Simulation summary

[r2SCAN+rVV10] hydroxylated α-Al₂O₃(0001) (15.3 bridging OH nm⁻²), reaction O-H* + SnMe(NMe2)3 → O-SnMe(NMe2)2* + HNMe2 (first ligand exchange), 1.37 nm² cell: saddle-point distance R(H···N) of the bond formed in the reaction = 1.22 Å, saddle-point distance R(Sn···O) of the bond formed in the reaction = 2.25 Å, TS bond length of the scissile O-H bond = 1.27 Å, TS bond length of the scissile Sn-N bond = 2.20 Å, lower bound on the magnitude of the unstable-mode frequency at the transition state = 292 cm^-1